MgZn2Si2GeP6 (Cm); DFT (PBEsol); energy of mixing ΔE_mix (reference states: Mg3Si2GeP6 and Zn3Si2GeP6, both in space group P31m): 4.869 meV/atom